Calculated properties

1. amorphous SiO2 slab terminated with OH at an areal density of 4.1 nm⁻², etch step (*O)3SiF + ClF3(g) → (*O)2SiF2 + *OClF2 (ClF3 breaking the Si-O back bond), attack on the 1.63 Å bond of the Si with pre-reaction bonds to F (1.59 Å) and O (1.60, 1.61, 1.63 Å), in a cell of 1.45 nm²: HSE06-D3(BJ)//r2SCAN+rVV10 with a CCSD(T) cluster correction (remark: not checked against measurements; one patch of a glass that a learned potential made; one site of one small amorphous model; the reference surface relaxed to a lower form; the surface is metastable, as it has a lower form) adsorption energy before reaction (negative if bound) -0.58 eV, reaction energy (from the separated reactants to the product) -1.24 eV
2. low-density amorphous InGaZnO4 (5.53 g/cm³), O atom (bonded to 1 In, 1 Ga and 1 Zn; 2.98 Å from the defect) at an O vacancy (charge +2; the missing O was bonded to 3 Ga and 1 Zn; nearest metals Ga at 2.1 Å, Zn at 2.3 Å, Ga at 2.4 Å, Ga at 2.4 Å and Ga at 3.1 Å): HSE06 on r2SCAN geometries (remark: such values missed their lab check; a learned potential made the glass) quadrupole coupling C_Q of ¹⁷O 6.00 MHz
3. sodium interstitial in amorphous W2N, inserted into the largest voids, then relaxed, average over sites: r²SCAN (remark: not checked against measurements; a learned potential made the glass) solution energy (against bulk Na) 0.70 eV
4. Ta2AlC (space group #194), cobalt interstitial: r²SCAN magnetic moment of Co 0.0 μB, relaxation volume 7.0 Å³, shortest Co-Al distance 2.17 Å, shortest Co-Ta distance 2.80 Å
5. asymmetric tilt grain boundary in fcc Ir with tilt axis [111], θ = 8.9° and GB planes (0 1 -1)/(1 5 -6): r²SCAN radius of the largest interstitial hole, to the nearest nucleus 2.16 Å
6. hydrolysis of the Si–O bond in SiH(OSiH3)2–OSiH3 (hydrogen silsesquioxane cluster model) in water, neat H₂O, associative path, 3 added explicit H₂O: ωB97M-V/C-PCM//B3LYP-D4 (remark: this method missed its lab check; the change with temperature is unreliable) log10 of the Eyring rate per bond in s⁻¹ (80 °C, in pure water) -2.6, log10 of the Eyring rate per bond in s⁻¹ (160 °C, in pure water) -1.5
7. diamond cubic Si (space group Fd-3m), Fe on Si's site, charge +1, spin 3/2, about Cs symmetry, nucleus: Si with 3 Si at 2.32 to 2.37 Å and 1 Fe at 2.39 Å, 2.39 Å from the atom with the most spin, mean of 2 alike: HSE06 (remark: not fully relaxed; may be spin-contaminated; not a gapped ground state in this method; sensitive to the k-mesh; rough, as it's sensitive to the k-mesh; the isotropic part lacks core polarization) principal ²⁹Si hyperfine value (smallest in size) 27.6 MHz, principal ²⁹Si hyperfine value (middle in size) 28.0 MHz, principal ²⁹Si hyperfine value (largest in size) 49.6 MHz
8. the reaction cyclo[C(CHCH)CHCHCHCHCH]* + O* → cyclo[C(CHCH)CCHCHCHCH]* + OH* on Ru(10-15): optB88-vdW//rev-vdW-DF2 (remark: the same calculation in rev-vdW-DF2 missed its lab check) activation barrier from the separately adsorbed reactants 1.78 eV
9. amorphous Hf2Si2O5N2, reaction Hf-O + HF → Hf-F + H-O of one molecule with one Hf-O bond, lowest found in a search over such bonds: r2SCAN+rVV10 (remark: barely checked against measurements; a learned potential made the glass; probably about 0.2 eV too low, to judge by coupled cluster on molecules; the search is unsure in glasses with a metal; the molecule may have easier ways to react; the attacked bond doesn't fully break) transition-state energy (relative to the free gas and the empty glass) -0.79 eV
10. N2O adsorbed on β-Si3N4(0001) with 6.0 NH2 and 6.0 NH per nm², coverage 0.67 per nm², intact: r2SCAN+rVV10 shortest nonbonded distance from adsorbate O to surface H 2.54 Å, largest change in N-O bond length on adsorption 0.002 Å, largest change in N-N bond length on adsorption -0.002 Å
11. Ru_Ti in Al3Ti(110) (Al-terminated, site depth 4.0 Å): rev-vdW-DF2 height of Ru above the clean surface's top atoms -4.07 Å, displacement of Ru from the lattice site 0.04 Å, distance from Ru to the nearest Al 2.63 Å, Bader charge of Ru -2.17 e, largest displacement of a host atom 0.10 Å
12. gaseous CuMe, name: methylcopper: ωB97M-V//ωB97X-D3(BJ) C 2p share of the orbital emptied by vertical ionization 40 %, Cu 4s share of the orbital emptied by vertical ionization 28 %, Cu 3d share of the orbital emptied by vertical ionization 28 %, root-mean-square radius of the orbital emptied by vertical ionization 1.5 Å
13. wurtzite-structure AlN with 33.3% of its cation sites occupied by Lu, (0001) film, +1% biaxial strain, one Al32Lu16N48 SQS: GGA-PBEsol (remark: the same calculation in r2SCAN+rVV10 missed its lab check) electromechanical coupling kt² 22.1 %
14. scandium-doped tetragonal Hf0.5Zr0.5O2 (space group P42/nmc) with Sc on 6.25% of its cation sites and compensating vacancies on 1.56% of its O sites, lattice-matched to the polar phase's (111) plane under +1% biaxial strain, own minimum-energy orientation, cation disorder from a single Hf15Zr15Sc2O63 SQS: r²SCAN (remark: not checked against measurements) shortest edge of the pseudocubic cell 5.091 Å, middle edge of the pseudocubic cell 5.100 Å, longest edge of the pseudocubic cell 5.214 Å
15. rutile (titanium dioxide), fluorine incorporated on the oxygen sublattice, best-case growth conditions for incorporation, μ_F = -4.1 eV and μ_O = -3.71 eV with the elemental standard states as zero: r2SCAN with HSE06 band edges + a polaron self-interaction correction (remark: not checked against measurements) formation energy with Fermi level at valence band top (charge 0) 0.12 eV
16. the transition state of the gas-phase reaction MoOCl4 + SiF(OSiH3)3 → Mo(OSi(OSiH3)3)Cl4F, singlet path; second reactant: a molecular model of a fluoride; surface modeled: silica: ωB97X-D3(BJ) magnitude of the imaginary frequency 105 cm-1, total Hirshfeld charge on the first reactant's atoms 0.15 e
17. gas-phase reaction Sb(OiPr)3 → Sb(OH)(OiPr)2 + propene: ωB97M(2)//PBE0-D3(BJ) (remark: not checked against measurements) reaction enthalpy at 298 K 62.0 kJ/mol
18. SrF2 surface with (111) orientation, reaction Sr(C2H5)* + F* → Sr vacancy + SrF(C2H5)(g) at a top Sr atom (originally bonded to 7 F), cell area 1.29 nm²: HSE06-D3(BJ)//r2SCAN+rVV10 (remark: not checked against measurements) desorption energy of the etch product 6.30 eV
19. AlH(CH3)Cl adsorbed on Al/Ir-terminated IrAl(110): detailed balance with unit sticking on r2SCAN+rVV10//rev-vdW-DF2 (remark: the same calculation in rev-vdW-DF2 missed its lab check on binding energies; a bond is so stretched that an adsorbate may be little more than its pieces) log10 of the desorption rate constant in s⁻¹ (200 °C) -18.4, log10 of the desorption rate constant in s⁻¹ (300 °C) -12.2, log10 of the desorption rate constant in s⁻¹ (400 °C) -7.9
20. a-Al2O3 slab with 7.2 surface OH per nm², reaction O-H* + Ta(NMe2)5 → O-Ta(NMe2)4* + HNMe2 (Ta(NMe2)5 = pentakis(dimethylamido)tantalum), 10 Pa gas pressure, 1.11 nm² cell: transition-state theory on rev-vdW-DF2//r2SCAN+rVV10 (remark: this method missed its lab check on sticking probabilities; crowded by its periodic images; includes a rearrangement of the surface; one patch of a glass that a learned potential made; other bonds change too; the slab has a lower form) log10 of the net rate per site in s⁻¹, ignoring competing reactions (150 °C) 4.1, log10 of the net rate per site in s⁻¹, ignoring competing reactions (250 °C) 4.1, log10 of the net rate per site in s⁻¹, ignoring competing reactions (350 °C) 4.0, log10 of the net rate per site in s⁻¹, ignoring competing reactions (450 °C) 3.7
21. Au_3/GaN(10-10) (clean surface), lowest-energy structure found, unreacted with the surface: rev-vdW-DF2 (remark: the same calculation in r2SCAN+rVV10 missed its lab check; the flat form isn't level) binding energy per atom against isolated adatoms (positive if bound) 0.62 eV, energy to detach one atom as an isolated adatom 0.60 eV, energy per atom relative to the bulk metal 0.76 eV, binding energy per atom against free atoms (positive if bound) 2.61 eV
22. an uncharged 180° domain wall in an NbOI2-type monolayer of NbOBr2, at +4% strain along the metal-oxygen chain axis with the other axis held, started between two pairs of chains, two walls per 2 cells: r2SCAN+rVV10 (remark: not checked against measurements; the wall may be at a saddle, and functionals differ widely) wall energy (negative if stripes are preferred) 0.75 meV/Å, peak polar displacement between the walls as a share of the uniform layer's 1
23. amorphous InGaZnO_x (In/Ga/Zn molar ratio 2/1/1), O atom (bonded to 3 In and 1 Zn; 3.39 Å from the defect) at interstitial H (charge +1; as a hydroxyl; nearest metals Ga at 2.3 Å, Zn at 2.5 Å, In at 2.7 Å, Ga at 2.7 Å and Zn at 2.8 Å): r²SCAN (remark: such values missed their lab check; a learned potential made the glass) quadrupole coupling C_Q of ¹⁷O -1.39 MHz, field-gradient asymmetry η 0.31
24. A-type lanthanum oxide, oxygen divacancy, charge +1, spin 1/2, on the O site with 6 La at a mean 2.73 Å and the O site with 4 La at a mean 2.39 Å, about Cs symmetry, nucleus: La with 6 O at 2.32 to 2.76 Å, 6.82 Å from the atom with the most spin, mean of 2 alike: DD-PBE0 on HSE06 geometries (remark: hardly checked against measurements for such a metal; the orbital term is left out, and may be large; the isotropic part lacks core polarization) isotropic ¹³⁹La hyperfine coupling a 106 MHz, axial ¹³⁹La hyperfine coupling b (A∥ = a + 2b) 15.5 MHz
25. aqueous-phase reaction between CH3C(O)OOH and GeH(GeH3)3 forming CH3COOH and GeH(GeH3)2(OGeH3), non-ionized species at 1 mol·L⁻¹ in pure water, solvent not modeled explicitly: PBE0-D3(BJ)/SMD//B3LYP-D4 (remark: checked against only a few measurements) Gibbs energy of reaction at 25 °C -320.1 kJ/mol
26. unsupported 4-cation-layer slab model of the rutile (P42/mnm) GeO2 (110) surface, (2×1) surface cell of 36 Å², 4 H2O adsorbed per side: one-shot HSE06 on r2SCAN+rVV10 orbitals and geometries (remark: this method missed its lab check; some molecules are loosely bound and turn easily; sensitive to the arrangement of H; the k-mesh can miss a band edge) ionisation energy (from the bulk band edge, mean of both faces) 7.23 eV
27. elementary step Al(C2H5)(CH3O)* + * → Al(CH3O)* + C2H5* on Al-terminated Al3Ta(110): optB88-vdW//rev-vdW-DF2 (remark: the same calculation in rev-vdW-DF2 missed its lab check) activation barrier from the adsorbed reactant 1.02 eV
28. gaseous Ba(OH)2, name: dihydroxobarium: B2GP-PLYP-D3(BJ)//ωB97X-D3(BJ) (remark: not checked against measurements; an electronic state is unsure) vertical ionization energy 9.32 eV
29. a-InZnO (In:Zn = 2:1), In atom (bonded to 6 O; 2.26 Å from the defect) at an O vacancy holding one H (charge +1; as H on metal; the missing O was bonded to 3 In and 1 Zn; nearest metals Zn at 2.2 Å, In at 2.2 Å, In at 2.3 Å, In at 2.3 Å and Zn at 3.4 Å): r²SCAN (remark: not checked against measurements; a learned potential made the glass; without the cell's charged background, about 0.2 eV higher per unit of positive charge; with the core hole its sign may differ) initial-state In 1s binding-energy shift (relative to its element's mean in the defect-free film) -0.10 eV, initial-state In 1s binding-energy shift (relative to the same atom without the defect) -0.07 eV
30. gas-phase EI fragmentation pathway AsF5 + e⁻ → AsF4 + F⁺ + 2e⁻: r2SCAN-D4//ωB97X-D3(BJ) (remark: not checked against measurements) thermochemical threshold energy at 0 K 21.70 eV
31. gaseous N,N'-di-tert-butylacetamidine (HtBu-amd), C atom (bonded to 2 N and C), molecule in vacuo: r2SCAN on r2SCAN+rVV10 geometries Bader charge of C (ground state) 1.25 e, Bader charge of C (with the core hole, counting its charge) -0.16 e
32. diamond-cubic germanium, zinc interstitial, minimum-energy configuration at every charge state: HSE06 (remark: a charge isn't stable at this strain) transition level above the valence band top at -2% biaxial strain in the (001) plane (+2/+1) -0.044 eV, transition level above the valence band top at +2% biaxial strain in the (001) plane (+2/+1) -0.141 eV, transition level above the valence band top at -1% strain under uniaxial stress along [110] (+2/+1) -0.013 eV